Compound	System	Functional	Mean hafnium-oxygen bond length to the surface before the kick [Å]	r(Br–Hf) of the bond to the substrate prior to the kick [Å]	pre-kick Hf-Br bond length in the group [Å]	pre-recoil total Bader charge of the fragment [e]	Initial Bader charge of the Hf recoil atom [e]	Mean Bader charge on the bonded Hf neighbors before the kick [e]
initially bare monoclinic HfO2(-111), then modified (O replaced by 2 Br: 0.8 per nm²)	recoil ejection of HfBr from the surface, kick along the outward normal to the group HfBr as a whole with ligands that it shared with its neighbours, which has 6 Hf-O and 1 Br-Hf bonds to the surface and whose Hf lies 2.67 Å below the highest atom, 1.31 nm² cell at 0 K	r²SCAN	2.12	2.71	2.85	1.92	2.58	2.58